First-principles data

Q: What does LAK on r2SCAN geometries give for a Ga atom (bonded to 5 O; 3.61 Å from the defect) at interstitial H (charge -1; as H on metal; nearest metals Ga at 1.7 Å, Ga at 1.8 Å, Ga at 2.6 Å, Ga at 3.2 Å and Ga at 3.4 Å) in a-Ga₂O₃ (remark: such values missed their lab check; a learned potential made the glass; usually not the lowest form at this charge; the sign means little, as η is near 1)?
A: The nuclear quadrupole coupling constant C_Q of ⁷¹Ga is 17.4 MHz.

Q: What does r2SCAN meta-GGA give for a Ga atom (bonded to 4 O; 3.58 Å from the defect) at an O vacancy (charge +2; the missing O was bonded to 3 In; nearest metals In at 2.3 Å, In at 2.6 Å, In at 2.7 Å, Ga at 2.8 Å and Ga at 3.1 Å) in amorphous phase of InGaZnO₄ (3 K/ps quench) (remark: such values missed their lab check; a learned potential made the glass)?
A: The nuclear quadrupole coupling constant C_Q of ⁷¹Ga is -13.8 MHz and the quadrupolar asymmetry parameter ηQ is 0.54.

Q: What does r2SCAN meta-GGA give for a Ga atom (bonded to 4 O; 3.45 Å from the defect) at an O vacancy holding one H (charge +1; as H on metal; the missing O was bonded to 3 Ga; nearest metals Ga at 1.7 Å, Ga at 2.0 Å, Ga at 2.2 Å, Ga at 3.5 Å and Ga at 3.5 Å) in amorphous mixed oxide of indium, gallium and zinc in the atomic proportions 1:3:2 (remark: such values missed their lab check; a learned potential made the glass)?
A: The nuclear quadrupole coupling constant C_Q of ⁷¹Ga is -7.7 MHz and the quadrupolar asymmetry parameter ηQ is 0.69.

Task: estimate the LAK on r2SCAN geometries result for a Ga atom (bonded to 4 O; 3.05 Å from the defect) at interstitial H (charge -1; as a hydroxyl; nearest metals Ga at 2.5 Å, Ga at 2.6 Å, In at 2.8 Å, Ga at 3.1 Å and Ga at 3.1 Å) in amorphous mixed oxide of indium, gallium and zinc in the atomic proportions 2:1:1 (remark: such values missed their lab check; a learned potential made the glass; it may ionize in a larger cell; metals trap two of the electrons, and in HSE06 such forms are almost never as stable as charge +1; includes a lasting rearrangement of the glass; the sign means little, as η is near 1).
Answer: nuclear quadrupole coupling constant C_Q of ⁷¹Ga -10.8 MHz